Calculated properties

r2SCAN gives beta-BaP₂O₆ a mass density of 3.87 g cm⁻³, an energy relative to competing phases of -21 meV atom⁻¹ and a cohesive energy of 5.61 eV/atom. Measurements on BaP2O6 (amorphous) find a density of 3.66 g/cm³ (melt-quenched glass).

r2SCAN gives B2 C1 Hf1 Ir2 (I4/mmm) a mass density of 13.84 g cm⁻³, an energy relative to competing phases of 296 meV atom⁻¹, a cohesive energy of 7.14 eV/atom and a Fermi-level density of states of 0.18 per eV per atom.

r2SCAN gives Al1 Be1 H1 Th1 (P3m1) a mass density of 7.05 g cm⁻³, a cohesive energy of 4.31 eV/atom and a Fermi-level density of states of 0.022 per eV per atom.

r2SCAN predicts that Cd2 Cs1 Hg2 La1 (P6̄m2) has a mass density of 7.32 g cm⁻³, an energy relative to competing phases of 33 meV atom⁻¹, a cohesive energy of 1.63 eV/atom and a Fermi-level density of states of 0.75 per eV per atom.